Simulation summary

Task: estimate the sX-LDA result for neutral H(i) in hexagonal RuYP in P-62m, hexagonal (supercell of 27 atoms).
Answer: density of states within about 0.4 eV of the Fermi level 0.252 states/eV per atom